Task: estimate the DFT (r2SCAN) result for neutral Va_{Fe} in quaternary Heusler AlCoFeTi.
Answer: total magnetic moment difference (cell with one vacancy minus perfect cell) 0.00 μB

Task: estimate the r2SCAN+U result for neutral Va_{O} in hexagonal perovskite barium nickelate.
Answer: total magnetic moment difference (cell with one vacancy minus perfect cell) 0.00 μB

Task: estimate the r2SCANh result for neutral Va_{Se} in Mo5TaLi5Se8 (space group #1).
Answer: total magnetic moment difference (cell with one vacancy minus perfect cell) 0.00 μB

Q: What does r2SCAN+rVV10 give for neutral Va_{Ge} in ScGeTe3 (space group #11)?
A: The total magnetic moment difference (cell with one vacancy minus perfect cell) is 0.00 μB.

Task: estimate the DFT (r2SCAN) result for neutral Va_{N} in Re7Zr2N14 (space group #20).
Answer: total magnetic moment difference (cell with one vacancy minus perfect cell) 0.89 μB

Q: What does r2SCAN+rVV10 give for a neutral Al vacancy in AlTe (space group P63/mmc)?
A: The total magnetic moment difference (cell with one vacancy minus perfect cell) is 0.00 μB.

Q: What does DFT (r2SCAN) give for neutral Va_{Pt} in Au4Pt4Y (space group #139)?
A: The total magnetic moment difference (cell with one vacancy minus perfect cell) is 0.00 μB.

Q: What does DFT (r2SCAN) give for a neutral Cu vacancy in Th2Cu3Ag (space group P6/mmm)?
A: The total magnetic moment difference (cell with one vacancy minus perfect cell) is 0.00 μB.